WC predicts that Pb3SSeTe (space group P3m1) has a m$_e$* of 0.12 m_e.
r²SCAN predicts that In$_6$ClBr$_5$ (space group C2/m) (remark: doubtful) has a m$_e$* of 0.20 m_e.
GFN1-xTB (tight binding) gives a sheet of W$_2$S$_3$Se (uniaxial Δa/a$_0$ = -1.5%, with a the shortest lattice vector) a m$_e$* of 0.44 m_e.
vdW-DF-cx gives dialuminum tritelluride (space group Cc) (remark: doubtful) a m$_e$* of 0.39 m_e.
r²SCAN predicts that Nb$_2$YLaO$_8$ (space group P2) (+1.5% biaxial strain in (100), no Poisson relaxation) has a m$_e$* of 2.00 m_e.
r²SCAN predicts that Hf$_2$GeO$_6$ (space group P$\bar{3}$m1) has a m$_e$* of 0.90 m_e.
GGA-PBEsol predicts that o-hafnium dioxide (space group Pca2$_1$) has a m$_e$* of 1.81 m_e.
GGA-PBEsol predicts that hafnium titanate (space group C2/m) (+1.5% strain applied along the [010] axis) has a m$_e$* of 0.79 m_e.
GGA-PBEsol gives In$_3$BP$_4$ (space group P$\bar{4}$3m) (pressure: 2 GPa) a m$_e$* of 0.27 m_e.
mBJ gives TiHfPb$_2$O$_6$ (space group Fm$\bar{3}$m) a m$_e$* of 1.11 m_e.
GGA-PBE predicts that Pb$_2$ScSbO$_6$ (space group Imm2) has a m$_e$* of 0.38 m_e.
GGA-PBEsol predicts that calcium zirconium trioxide (space group P4mm) has a m$_e$* of 0.64 m_e.
GGA-PBE predicts that Pb$_2$AsTaO$_6$ (space group Pmm2) (constrained to the Pb$_2$SbTaO$_6$ lattice) has a m$_e$* of 0.40 m_e.
GGA-PBE predicts that Sr$_3$BAsO$_3$ (space group P6$_3$/mmc) has a m$_e$* of 0.26 m_e.
DFT-LDA predicts that Ga$_2$Al$_7$P$_3$As$_6$ (space group Cm) (-1.5% strain applied along the [100] axis) has a m$_e$* of 0.33 m_e.
vdW-DF-C09 gives Ta$_4$AgLuO$_{12}$ (space group P$\bar{1}$) a m$_e$* of 1.45 m_e.
GGA-PBE predicts that Al$_6$As$_5$Sb (space group P3m1) (remark: doubtful) has a m$_e$* of 0.10 m_e.
PBE+D3(BJ) predicts that 1T-hafnium(IV) sulfide (space group P$\bar{3}$m1) has a m$_e$* of 0.56 m_e.
GGA-PBEsol predicts that Al$_4$Ga$_4$P$_7$As (space group P3m1) (-0.5% strain applied along the [0001] axis) has a m$_e$* of 0.32 m_e.
GFN1-xTB (tight binding) predicts that Mo$_2$W$_2$SSe$_7$ (space group Cm) (biaxially strained by +0.75% in the (100) plane) has a m$_e$* of 1.04 m_e.
GGA-PBEsol gives Ba3SrTa2O9 (space group P63/mmc) (-2.4% biaxial strain in the (10-10) plane, other dimensions held) a m$_e$* of 1.20 m_e.
GGA-PBEsol predicts that a sheet of NbTaSe$_2$S$_2$I$_4$ (in-plane uniaxial ε = +3%, ⊥ shortest lattice translation) has a m$_e$* of 1.03 m_e.
GGA-PBEsol predicts that Ga$_2$Al$_2$P$_3$As (space group Pm) (+0.8% strain applied along the [100] axis) has a m$_e$* of 0.25 m_e.
MS2 predicts that hafnium zirconate (space group Pban) has a m$_e$* of 0.86 m_e.
r2SCAN+D3(BJ) predicts that Al$_3$As$_2$Sb (space group I$\bar{4}$m2) (remark: doubtful) has a m$_e$* of 0.35 m_e.
r2SCAN+D3(BJ)-ATM predicts that tetragonal perovskite potassium metaniobate (-2.25% strain applied along the [110] axis) (remark: doubtful) has a m$_e$* of 0.43 m_e.
GGA-PBEsol gives RbAgO (space group I4/mmm) (-1.5% biaxial strain in the (001) plane, other dimensions held) a m$_e$* of 0.48 m_e.
GGA-PBEsol gives WZrBi$_2$O$_8$ (space group C2) (biaxially strained by +2.4% in the (010) plane) (remark: doubtful) a m$_e$* of 0.80 m_e.
PBE+D3(BJ) predicts that Zn$_2$PI (space group P3m1) has a m$_e$* of 0.18 m_e.
r²SCAN gives GaAl$_3$Cd$_2$S$_8$ (space group C2) (biaxially strained by +3% in the (010) plane) a m$_e$* of 0.26 m_e.
revTPSS predicts that ZnSnCdO$_3$ (space group Pmm2) has a m$_e$* of 0.39 m_e.
r²SCAN gives SbFeO$_3$ (space group R3m) (+0.75% strain applied along the [0001] axis) a m$_e$* of 2.84 m_e.